Computed values

crystal & case & theory & remark & E_B(Ga 2p) − ⟨E_B(Ga 2p, defect-free film)⟩ [eV] \\
\hline
InGaZnO4 (amorphous) & Ga atom (neighbours O at 1.80, 1.88 and 1.90 Å; H at 1.58 Å; nearest metal Zn at 3.23 Å; 1.58 Å from the defect) at an O vacancy holding one H (charge -1; as H on metal; the missing O was bonded to 2 Ga and 1 Zn; nearest metals Zn at 1.6 Å, Ga at 1.8 Å, Ga at 1.9 Å, Zn at 3.2 Å and In at 3.3 Å) & HSE06 ΔSCF on r2SCAN geometries & not checked against measurements; a learned potential made the glass; it may ionize in a larger cell; metals trap two of the electrons, and in HSE06 such forms are almost never as stable as charge +1; without the cell's charged background, about 0.2 eV higher per unit of positive charge & -0.13 \\